Simulation summary

TlCuZrS3 (space group Cmcm) by r2SCAN → electron DOS mass m$_{de}$ 1.4 m_e, N$_{c}$ at room temperature 4.1e+19 cm⁻³, E$_{CB2}$ − E$_{CB1}$ 0.00 eV, hole effective mass 0.74 m_e, hole density-of-states effective mass 1.8 m_e, valence-band effective DOS at room temperature 6e+19 cm⁻³
Y-Pd-Al compound Y$_{5}$PdAl$_{4}$ (space group P4/mmm) by r2SCAN → unscreened free-carrier plasma energy ħω_p 3.17 eV, lowest unscreened intraband plasma energy over electric-field directions 2.16 eV, energy of the lowest plasmon mode 13.09 eV, plasmonic quality factor −ε$_{1}$/ε$_{2}$ at 633 nm 0.07, solar absorptance at zero transmittance 42 %, VLT (10 nm film) 19 %